Calculated properties

Task: estimate the r²SCAN+rVV10 result for the reaction O-H* + RuCpEt(CO)2 → O-Ru(C5H5)(CO)2* + C2H6 (RuCpEt(CO)2 = dicarbonyl(cyclopentadienyl)(ethyl)ruthenium) at a full inhibitor layer of acetic acid (bound by AcOH + OH* → C2H3O2* + H2O; 3.4 per nm²) on amorphous SiO2 surface with an OH density of 4.1 nm⁻² (1.45 nm² supercell) (remark: not checked against measurements; a spectator ligand has slipped on or left its metal; one patch of a glass that a learned potential made; the slab has a lower form).
Answer: adsorbed-product state energy with respect to the isolated reactants 0.55 eV

Task: estimate the transition-state theory on optB88-vdW//r²SCAN+rVV10 result for the reaction HfCl4 → HfCl3* + Cl* at a full inhibitor layer of phenol (bound by phenol → C6H5O* + ½ H2; 4.7 per nm²), less one molecule per cell, on bare Cu(111) (1.48 nm² cell, gas at 10 Pa) (remark: not checked against measurements; from a constrained structure, not a true saddle; the inhibitors move aside, over an unknown barrier; the product can fall back, so it assumes a further step that takes 1 s; with estimated vibrations).
Answer: log10(r_net / s⁻¹) per site at 150 °C, competing reactions neglected -13.2, log10(r_net / s⁻¹) per site at 250 °C, competing reactions neglected -13.0 and log10(r_net / s⁻¹) per site at 350 °C, competing reactions neglected -12.8

Task: estimate the rev-vdW-DF2//r²SCAN+rVV10 result for H2 adsorbed on a full inhibitor layer of methanethiol (bound by MeSH → CH3S* + ½ H2; 6.2 per nm²) on clean (100) surface of TiN (1.78 nm² supercell) (remark: r2SCAN+rVV10 missed its lab check on layers' densities and losses).
Answer: adsorption energy of the intact molecule, negative when bound -0.07 eV

Q: What does transition-state theory on HSE06-D3(BJ)//r²SCAN+rVV10 give for the reaction HfCl4 → HfCl3* + Cl* at a full inhibitor layer of dichlorodimethylsilane (bound by SiMe2Cl2 + H* → SiC2H6Cl* + HCl; 3.3 per nm²), less one molecule per cell, on amorphous HfO2 surface with an OH density of 6.7 nm⁻² (1.19 nm² periodic slab, gas held at 10 Pa) (remark: not checked against measurements; an unconfirmed saddle; one patch of a glass that a learned potential made; with estimated vibrations)?
A: The log10 k_fwd (k_fwd in s⁻¹, adsorbed reactant) at 250 °C is 2.4.